crystal & system & theory & remark & result \\
\hline
silicon dangling bond back-bonded to three silicon atoms near the interface of SiO2 with Si(001) (model #3) & 0.8 Å into the Si from interface 2, total charge 0, reaction: Si• + H2 → Si-H + H & r2SCAN & one path at one site in one model; a doubtful saddle; no saddle lies above both ends; the same calculation in HSE06 missed its lab check & Ea,fwd 1.09 eV \\
Si DB (back bonds: 2 Ge, 1 O) near the HfO2/SiO2/Si0.75Ge0.25(001) interface (Si0.75Ge0.25 pseudomorphic to Si) & 0.4 Å into the Si0.75Ge0.25 from interface 4, the lower (001) face of Si0.75Ge0.25 against SiO2, total charge 0, reaction: Si• + H2 → Si-H + H & r2SCAN & one path at one site in one model; the released atom ends up bonded, not free; the same calculation in HSE06 missed its lab check & Ea,fwd 0.99 eV \\
regular C-C bond near the SiO2/4H-SiC interface (polar faces, model 4) & 1.1 Å into the 4H-SiC from interface 1, the Si face, (0001), of 4H-SiC against SiO2, total charge 0, reaction: C-C + H2O → C-OH + H-C & r2SCAN & one path at one site in one model; not checked against measurements & Ea,fwd 3.35 eV; reverse energy barrier 1.70 eV; reaction energy 1.66 eV \\
Ge DB backed by three Ge atoms near the Ge(001)/GeO2 interface & 0.9 Å into the Ge from interface 1, total charge 0, reaction: Ge• + H2 → Ge-H + H & LC-ωPBE & one path at one site in one model; not checked against measurements & Ea,fwd 1.29 eV; reverse energy barrier 0.10 eV; reaction energy 1.18 eV \\
near-interfacial nitrogen vacancy in the Al2SiO5/GaN(0001) system & 1.5 Å into the GaN from interface 1, the Ga face, (0001), of GaN against Al2SiO5, total charge +1, reaction: the N vacancy + H2 → 2 H on its cations & r2SCAN & one path at one site in one model; not checked against measurements & Ea,fwd 0.26 eV; reverse energy barrier 1.60 eV; reaction energy -1.34 eV \\
oxygen vacancy (V_O) close to the interface between amorphous Al2O3 and amorphous InGa3Zn2O8 & 1.7 Å into the amorphous InGa3Zn2O8 from interface 2, total charge 0, reaction: the O vacancy + H2 → 2 H on its cations & RPBE & one path at one site in one model; more than one step, with one saddle converged; not checked against measurements & Ea,fwd 1.21 eV; reverse energy barrier 1.14 eV \\
dangling bond on an N atom bonded to three Ga, near Si3N4/polar-GaN interfaces & 0.9 Å into the GaN from interface 2, the N face, (000-1), of GaN against Si3N4, total charge 0, reaction: N• + H2 → N-H + H & LC-ωPBE & one path at one site in one model; the released atom ends up bonded, not free; the start is hardly a minimum; not checked against measurements & Ea,fwd 0.09 eV; reaction energy -1.13 eV \\
O vacancy near the amorphous SiO2/amorphous InGaZnO4 interface (model 2) & 5.4 Å into the amorphous SiO2 from interface 1, total charge 0, reaction: Si-Si + H2O → Si-OH + H-Si & r2SCAN+rVV10 & one path at one site in one model; may include a change elsewhere in the stack; not checked against measurements & Ea,fwd 2.44 eV; reverse energy barrier 2.46 eV; reaction energy -0.02 eV \\
oxygen vacancy near the Si4O5N2/Si(001) interface & 0.8 Å into the amorphous Si4O5N2 from interface 1, total charge 0, reaction: among the atoms of Si-Si + H2, a step that breaks H-H and forms Si-H and Si-H & RPBE & one path at one site in one model; a more direct path may be much lower; not checked against measurements & Ea,fwd 0.72 eV; reverse energy barrier 2.57 eV \\
a Si dangling bond (backed by one Ge, one O and one Si) near the interface of SiO2 on Si0.5Ge0.5(001) strained to Si & 0.7 Å into the Si0.5Ge0.5 from interface 2, total charge 0, reaction: Si• + H2 → Si-H + H & LC-ωPBE & one path at one site in one model; the released atom ends up bonded, not free; the same calculation in HSE06 missed its lab check & Ea,fwd 0.76 eV \\
a Si dangling bond (backed by three Si) near the interface of Si2N2O on Si(001) & 1.0 Å into the Si from interface 2, total charge 0, reaction: Si-H → H in one of that atom's back bonds & HSE06 & one path at one site in one model; this method missed its lab check & Ea,fwd 1.68 eV; reverse energy barrier 0.26 eV; reaction energy 1.42 eV \\
normal Al-O bond near the interface of a-Al2O3 on a-InGaZnO4 & 0.3 Å into the amorphous InGaZnO4 from interface 1, total charge 0, reaction: among the atoms of Al-O + H2, a step that breaks In-O, Zn-O, Zn-O and H-H and forms Zn-O, Zn-H, Zn-O and O-H & r2SCAN+rVV10 & one path at one site in one model; a more direct path may be much lower; not checked against measurements & Ea,fwd 1.79 eV; reverse energy barrier 0.93 eV \\
near-interfacial oxygen vacancy in the Al2O3/GaN(0001) system & 1.1 Å into the amorphous Al2O3 from interface 1, the Ga face, (0001), of GaN against Al2O3, total charge 0, reaction: the O vacancy + H2 → 2 H on its cations & r2SCAN & one path at one site in one model; not checked against measurements & Ea,fwd 0.40 eV; reverse energy barrier 1.83 eV; reaction energy -1.43 eV \\
an N dangling bond (backed by three Ga) near the interface of HfO2 on GaN(0001) & 1.1 Å into the GaN from interface 2, the N face, (000-1), of GaN against HfO2, total charge 0, reaction: N• + H2 → N-H + H & HSE06 & one path at one site in one model; the released atom ends up bonded, not free; may include a change elsewhere in the stack; the start is hardly a minimum; not checked against measurements & Ea,fwd 0.02 eV; reaction energy -1.36 eV \\
a regular Al-O bond near the interface of Al2O3 on cation-terminated In0.5Ga0.5As(001) & 1.3 Å into the amorphous Al2O3 from interface 1, the upper cation-terminated (001) face of In0.5Ga0.5As against Al2O3, total charge 0, reaction: among the atoms of Al-O + H2, a step that breaks Ga-O, O-Al, O-Al and H-H and forms Ga-H, In-O and O-H & HSE06 & one path at one site in one model; a more direct path may be much lower; the start differs between HSE06 and r2SCAN; not checked against measurements & Ea,fwd 2.12 eV \\
normal Zn-O bond near the interface of a-HfO2 on a-InGaZn4O7 & 1.9 Å into the amorphous InGaZn4O7 from interface 2, total charge 0, reaction: among the atoms of Zn-O + HF, a step that breaks Zn-O, Zn-F, O-Hf, Hf-O and O-H and forms Zn-F, O-Hf, O-H and Hf-O & HISS & one path at one site in one model; a more direct path may be much lower; may include a change elsewhere in the stack; not checked against measurements & Ea,fwd 1.35 eV; reverse energy barrier 0.94 eV \\
Si dangling bond (backed by three Si) near the interface of HfO2/SiO2 on Si(001) (model 2) & 0.6 Å into the Si from interface 1, the upper (001) face of Si against SiO2, total charge 0, reaction: Si• + H2 → Si-H + H & r2SCAN+rVV10 & one path at one site in one model; the same calculation in HSE06 missed its lab check & Ea,fwd 1.16 eV \\
regular Ga-O bond near the interface of amorphous SiO2 on β-Ga2O3(-201) & 0.0 Å into the β-Ga2O3 from interface 1, total charge 0, reaction: Ga-O + H2 → Ga-H + H-O & RPBE & one path at one site in one model; the bonds that change differ from those named; not checked against measurements & Ea,fwd 0.06 eV; reverse energy barrier 1.00 eV; reaction energy -0.93 eV \\
Si dangling bond bonded to two Si atoms and one O atom near the SiO2/strained Si0.75Ge0.25(001) interface, Si0.75Ge0.25 at the in-plane lattice constant of Si & 0.7 Å into the Si0.75Ge0.25 from interface 2, total charge 0, reaction: Si-H + HF → Si-F + H2 & HSE06 & one path at one site in one model; an end point may not be fully relaxed; not checked against measurements & Ea,fwd 1.34 eV \\
oxygen atom at a regular site near the amorphous HfO2/amorphous In2O3 interface & 1.0 Å into the amorphous HfO2 from interface 1, total charge +1, reaction: O-H → H on another O, sought towards the channel's middle & HSE06 & one path at one site in one model; the start is hardly a minimum; not checked against measurements & Ea,fwd 0.01 eV; reaction energy -0.58 eV \\
unsaturated bond on a C atom bonded to three Si atoms, close to the interface of Al2O3 on 4H-SiC(0001) & 1.0 Å into the 4H-SiC from interface 2, the C face, (000-1), of 4H-SiC against Al2O3, total charge +1, reaction: among the atoms of C-H + H in a bond of the channel, a step that breaks C-Si, C-H and Si-H and forms C-H, C-Si and O-Al & HISS & one path at one site in one model; a more direct path may be much lower; the same calculation in HSE06 missed its lab check & Ea,fwd 1.23 eV; reverse energy barrier 0.71 eV \\
normal Al-O bond near the interface of a-HfO2 on a-Al2O3 & 1.3 Å into the amorphous Al2O3 from interface 1, total charge 0, reaction: Al-O + H2 → Al-H + H-O & HSE06 & one path at one site in one model; the bonds that change differ from those named; not checked against measurements & Ea,fwd 1.26 eV; reverse energy barrier 0.44 eV; reaction energy 0.82 eV \\
an O vacancy near the interface of monoclinic HfO2(001) on amorphous SiO2 & 0.2 Å into the monoclinic HfO2 from interface 1, total charge 0, reaction: the O vacancy + H2 → 2 H on its cations & r2SCAN & one path at one site in one model; not checked against measurements & Ea,fwd 0.74 eV; reverse energy barrier 1.66 eV; reaction energy -0.91 eV \\
an N vacancy near the interface of SiO2 on GaN(1-100) & 0.5 Å into the GaN from interface 1, total charge +1, reaction: the N vacancy + H2 → 2 H on its cations & r2SCAN & one path at one site in one model; the start is hardly a minimum; the reactants have a lower arrangement; the start differs between HSE06 and r2SCAN; not checked against measurements & Ea,fwd 0.00 eV; reaction energy -1.83 eV \\
oxygen atom at a regular site near the amorphous HfO2/amorphous InGaZnO4 interface & 5.6 Å into the amorphous HfO2 from interface 2, total charge +1, reaction: among the atoms of O-H, a step that breaks O-H and forms Zn-O, Hf-O, Hf-H and O-H & HSE06 & one path at one site in one model; a more direct path may be much lower; not checked against measurements & Ea,fwd 1.16 eV; reverse energy barrier 1.58 eV \\
oxygen vacancy (V_O) close to the interface between amorphous HfO2 and amorphous In3GaZn2O8 & 1.4 Å into the amorphous HfO2 from interface 2, total charge +2, reaction: H in the O vacancy + H on a nearby anion → the vacancy + H2 & HSE06 & one path at one site in one model; the H2 is bound to the site; an end point may not be fully relaxed; may include a change elsewhere in the stack; the path dips below its start; not checked against measurements & Ea,fwd 1.40 eV; reaction energy 1.07 eV \\
In dangling bond (back-bonded to two As and one O) near the HfO2/In-terminated InAs(001) interface & 0.3 Å into the InAs from interface 1, the upper cation-terminated (001) face of InAs against HfO2, total charge +1, reaction: In-H + H on an anion → bare In + H2 & r2SCAN & one path at one site in one model; not checked against measurements & Ea,fwd 0.69 eV; reverse energy barrier 0.14 eV; reaction energy 0.55 eV \\
normal Al-O bond near the interface of a-Al2O3 on a-In3GaZn2O8 & 0.0 Å into the amorphous Al2O3 from interface 1, total charge 0, reaction: among the atoms of Al-O + HF, a step that breaks Zn-O, Zn-O, O-H, O-Al and Al-O and forms Ga-O, Zn-O, Zn-O, Zn-O, O-H and Al-O & RPBE & one path at one site in one model; a more direct path may be much lower; may include a change elsewhere in the stack; not checked against measurements & Ea,fwd 0.62 eV; reverse energy barrier 0.76 eV \\
an O vacancy near the interface of amorphous La2O3 on amorphous SiO2 & 2.4 Å into the amorphous La2O3 from interface 1, total charge +1, reaction: H in the O vacancy → the vacancy + H on a nearby anion & r2SCAN & one path at one site in one model; may include a change elsewhere in the stack; a lower spin state wasn't relaxed; not checked against measurements & Ea,fwd 2.38 eV; reverse energy barrier 0.64 eV; reaction energy 1.74 eV \\
regular O atom near the interface of amorphous Al2O3 on β-Ga2O3(-201) & 5.0 Å into the amorphous Al2O3 from interface 1, total charge +1, reaction: O-H → H on another O, sought towards the channel's middle & HISS & one path at one site in one model; not checked against measurements & Ea,fwd 0.98 eV \\
near-interface Ge dangling bond (back bonds: 2 Ge, 1 O) in Al2O3 on Ge(001) & 0.3 Å into the Ge from interface 2, the lower (001) face of Ge against Al2O3, total charge 0, reaction: Ge• + H2O → Ge-OH + H & RPBE & one path at one site in one model; the bonds that change differ from those named; the released atom ends up bonded, not free; a carrier stays in the bands, so the reacting atoms have another charge; not checked against measurements & Ea,fwd 1.44 eV; reverse energy barrier 1.19 eV; reaction energy 0.25 eV \\
near-interface Ge dangling bond (back bonds: 2 Ge, 1 O) in SiO2 on Ge(001) & 0.6 Å into the Ge from interface 1, total charge 0, reaction: Ge-H → bare Ge + H in a nearby bond & RPBE & one path at one site in one model; not checked against measurements & Ea,fwd 1.58 eV; reverse energy barrier 0.61 eV; reaction energy 0.97 eV \\